Formula & Space group & Method & net magnetization [μB/atom] \\
\hline
PtNiCu2 & Pmm2 & DFT (r2SCAN) & 0.21 \\